| compound | case | method | remark | result |
|---|---|---|---|---|
| gas-phase reaction Ga(hfac) + H2O → Ga(OH) + Hhfac | hfac: hexafluoroacetylacetonato | r2SCAN-D4//PBE0-D3(BJ) | not checked against measurements | reaction enthalpy at 298 K 65.8 kJ/mol |
| gas-phase reaction Hf(MeCp)2(CH3)2 + cyclo[OSiH2OSiH2] → Hf(OSiH2OSiH2CH3)(MeCp)2(CH3) | second reactant: a molecular model of a siloxane ring of two Si; surface modeled: silica | ωB97M-V//ωB97X-D3(BJ) | not checked against measurements | reaction enthalpy at 298 K -223.4 kJ/mol; Gibbs energy of reaction at 100 °C and 1 bar -165.7 kJ/mol; Gibbs energy of reaction at 200 °C and 1 bar -148.4 kJ/mol; Gibbs energy of reaction at 300 °C and 1 bar -130.8 kJ/mol; Gibbs energy of reaction at 400 °C and 1 bar -113.2 kJ/mol |
| gas-phase reaction RhCl(CO)2 + H2 → RhH(CO)2 + HCl | - | PBE0-D3(BJ) | not checked against measurements | reaction enthalpy at 298 K 77.0 kJ/mol; reaction entropy at 298 K and 1 bar 31 J/(mol K) |
| vapor-phase abstraction reaction of MoO2I2 with hydrogen atoms producing MoO2I and HI | - | PBE0-D3(BJ)//ωB97X-D3(BJ) | the same calculation in ωB97M-V missed its lab check on transition metals' reaction enthalpies | reaction enthalpy at 298 K -6.4 kJ/mol |
| gas-phase reaction MoO2Br2 + SiCl(OSiH3)3 → MoO2BrCl + SiBr(OSiH3)3 | second reactant: a molecular model of a chloride; surface modeled: silica | ωB97M-V//ωB97X-D3(BJ) | not checked against measurements | reaction enthalpy at 298 K 10.8 kJ/mol; Gibbs energy of reaction at 100 °C and 1 bar 11.9 kJ/mol; Gibbs energy of reaction at 200 °C and 1 bar 11.9 kJ/mol; Gibbs energy of reaction at 300 °C and 1 bar 11.9 kJ/mol; Gibbs energy of reaction at 400 °C and 1 bar 11.9 kJ/mol |
| the gas-phase reaction Zr(N(CH3)2)4 → Zr(N(CH3)2)3 + N(CH3)2 | - | ωB97M(2)//PBE0-D3(BJ) | not checked against measurements | reaction enthalpy at 298 K 370.2 kJ/mol |
| gas-phase reaction POCl3 + HF → POFCl2 + HCl | - | PBE0-D3(BJ) | - | reaction enthalpy at 298 K -42.3 kJ/mol; reaction entropy at 298 K and 1 bar 10 J/(mol K) |
| the gas-phase reaction Al(CH3CH(CH3)O)(N(CH3)2)2 → Al(CH3CH(CH3)O)(N(CH3)2) + N(CH3)2 | - | ωB97M-V//PBE0-D3(BJ) | not checked against measurements | reaction enthalpy at 298 K 390.7 kJ/mol |